{"formula": "bare Co(0001)", "case": "surface Co atom (bonded to 9 Co, and to Ga of the adsorbate; 0.2 Å above the adsorbate-free surface's top heavy atom; one of 3 alike) beside intact adsorbed GaEt3, coverage 1.19 per nm²", "xc": "r2SCAN ΔSCF on r2SCAN+rVV10 geometries", "remark": "its lab check passed, but had no case like this; its calibration, in a metal, may not carry over; at best metastable, as a reacted form is lower; about the mean of a spin-split line", "Co 2p3/2 core-level binding energy relative to EF (calibrated against one experimental peak) [eV]": 778.30}